At the r2SCAN level, the Co-Cu-In compound CoCuIn₃ [P3m1] ((112̄0)-plane biaxial strain: +2%) shows a dimensionless electron–phonon coupling λel-ph of 0.166 and an electron mean free path at 300 K of 15.70 nm.
According to r2SCAN, the Ca-Y-Au-Ga compound CaYAu₂Ga₄ [Amm2] has a dimensionless electron–phonon coupling λel-ph of 0.261 and an electron mean free path at 300 K of 11.97 nm.
According to r2SCAN, alpha′-Ag3In [Pm-3m] has a dimensionless electron–phonon coupling λel-ph of 0.361 and an electron mean free path at 300 K of 16.65 nm.
According to r2SCAN, Ta [Im3̄m] (+4.5% shear, axes [110] and [001]) has a dimensionless electron–phonon coupling λel-ph of 1.113 and an electron mean free path at 300 K of 3.125 nm. Experiment gives unstrained Ta (Im-3m) an electron–phonon coupling constant of 0.69 (tunnelling).